Computed values

## protonolysis reaction RhF6(g) + H2O2(g) → Rh(OOH)F5(g) + HF(g)
transition-state theory with Eckart tunneling on ωB97M-V//ωB97X-D3(BJ) results
remark: this method missed its lab check on rates; in ωB97M-V at 300 °C it's limited by collisions, so only an upper bound; part of the path wasn't followed, so the barrier may be higher; needs a change of spin, so may be far slower; overstated, as the saddle lies below the reactants
decadic logarithm of the per-collision reaction probability at 100 °C, quartet pathway, high-pressure limit: 0.0
decadic logarithm of the per-collision reaction probability at 200 °C, quartet pathway, high-pressure limit: 0.0
decadic logarithm of the per-collision reaction probability at 300 °C, quartet pathway, high-pressure limit: 0.0
decadic logarithm of the per-collision reaction probability at 400 °C, quartet pathway, high-pressure limit: 0.0

## pristine AlN(10-10), F atom (bonded to Al of the surface; one of 2 alike) of reacted XeF2 (split into Xe (on Al) and 2 × F (on Al)), adsorbed at an areal density of 1.08/nm²
HSE06 ΔSCF on r2SCAN+rVV10 geometries results
remark: its lab check passed, but had no case like this; other products may be lower
F 1s binding energy (referenced to the vacuum level of the adsorbate-free surface, calibrated to one measured line): 689.07 eV